| formula | space group | case | functional | remark | surface energy [J/m²] |
|---|---|---|---|---|---|
| MgZnSe2 | R3m | (11-20) surface, 8.3 Å film | SevenNet-0 (machine-learned potential) | - | 0.40 |
| ilmenite NaSbO3 | R-3 | (11-20) surface, 8.0 Å film | CHGNet 0.3.0 (machine-learned potential) | - | 0.83 |
| Rb$_{2}$Se$_{3}$(110) surface | Cmc2$_{1}$ | d$_{slab}$ = 6.2 Å | PBE+D3 | doubtful: it includes the strain energy of another functional's geometry | 0.35 |
| In2GaAl2As5 | Cm | (010) surface, 8.3 Å film | MACE-MPA-0 (machine-learned potential) | - | 0.51 |
| TiW7 | Cmmm | (010) surface, 8.9 Å film | PET-OMAD-S (machine-learned potential) | - | 3.26 |
| Cd$_{2}$ZnSeTe$_{2}$(010) surface | Imm2 | d$_{slab}$ = 10.9 Å | PBE | doubtful: it includes the strain energy of another functional's geometry | 0.29 |
| NbSiC2 | P63mc | (10-10) surface, 5.5 Å film | r2SCAN | - | 1.71 |
| SrZrO3 | Pnma | (001) surface, 11.5 Å film | r²SCAN+rVV10 | doubtful: it includes the strain energy of another functional's geometry | 1.50 |